Simulation summary

ωB97M-V/SMD//B3LYP-D4 run on the aqueous cleavage of the Si-O bond of Si(CH3)3-OSiH3 (a cluster model of a low-k organosilicate) by water, 3 further explicit waters, in pure water, direct path with no adduct (remark: this method missed its lab check) finished: gas-phase electronic component of the free-energy barrier at 25 °C = 169.2 kJ mol⁻¹, continuum solvation correction ΔΔG_solv to the free-energy barrier at 25 °C = -65.0 kJ mol⁻¹, zero-point correction to the Gibbs free energy barrier at 25 °C = 0.5 kJ mol⁻¹, thermal enthalpy term in the activation free energy at 25 °C = -0.9 kJ mol⁻¹, −TΔS contribution to ΔG‡ at 25 °C = 45.0 kJ mol⁻¹